DFT-r2SCAN run on Pt4Cu5Al in P-1, (122) surface finished: surface energy σ = 1.66 J m-2